DFT results

orthorhombic Ru$_6$MnV$_5$ (Cmmm), (010) facet, slab thickness = 12.6 Å
functional: DFT (PBEsol)
remark: not the ground state
mean density of states in a window of roughly ±0.2 eV centred on E$_F$: 1.012 states/eV per atom
degree of spin polarisation around E$_F$: 6.60 %
largest on-site spin moment: 3.148 μB

FePdAl2 (P4/mmm), Si substituting for Al, 1 in 16
functional: PET-MAD-S 1.6 (machine-learned potential)
substitution energy: 0.09 eV